Simulation summary

Compound; Space group; System; Theory; Result
Y3AlTe6; R-3; constrained to the Sc3AlTe6 lattice; HSEsol; calculated smallest direct gap 1.527 eV
ScTiO3; Pmn21; -; HSE06; calculated smallest direct gap 1.012 eV
MgLa2HfO6; R-3; -; evGW0@PBEsol; calculated smallest direct gap 8.181 eV
Mg2ZnO3; I4/mmm; -; HSE06@PBE; calculated smallest direct gap 5.080 eV
Pb2B2SiO7; P-421m; -; DD-r²SCANH; calculated smallest direct gap 5.276 eV
Cd2SnPbP3As; P1; constrained to the Cd2SnPbP3Sb lattice; HSE06; calculated smallest direct gap 0.151 eV
LuHI2; P63/mmc; -0.8% uniaxial strain along [11-20]; HSE06+D3; "calculated smallest direct gap 4.070 eV; energy relative to the unstrained cell 0.449 meV/atom"
LiYBr4; P2/m; +1% axial strain in the [010] direction; LDA; calculated smallest direct gap 2.963 eV
Al6Si5; R-3c; constrained to the Al6Ge5 lattice; r2SCAN; calculated smallest direct gap 0.969 eV
Cs4RbAuO2Se; P4/mmm; -; HSEsol; calculated smallest direct gap 2.321 eV
C6H9NO4S; P21/c; at 2 GPa; vdW-DF-cx; calculated smallest direct gap 3.752 eV
Sr2AlNbO6; Fm-3m; +3% biaxial strain in the (001) plane, other dimensions held; M06-2X; calculated smallest direct gap 7.767 eV
BeAg2HfS4; I-42m; -; HSE06; calculated smallest direct gap 3.003 eV
LiAgCrO4; I-4; +3.6% axial strain in the [001] direction; HSE06; "calculated smallest direct gap 3.386 eV; median energy of the optical transitions 7.554 eV; energy relative to the unstrained cell 1.618 meV/atom; uniaxial stress, positive in tension 0.982 GPa"
C25H23NS; C2; -; HSE06+D3(BJ); calculated smallest direct gap 2.682 eV
CaMg5Se6; C2/m; +1.6% biaxial strain in the (100) plane; GLLB-SC; calculated smallest direct gap 4.321 eV